DFT results

bond-breaking step SiH4* → SiH3* + H* on chlorine-precovered rhodium (111), 7.0 Cl nm⁻², 1.01 nm² surface supercell by r2SCAN+rVV10//rev-vdW-DF2 (remark: the same calculation in rev-vdW-DF2 missed its lab check on clean surfaces' barriers; the slab's lower magnetic state isn't used) -> energy of the transition state relative to the gas-phase reactant -1.32 eV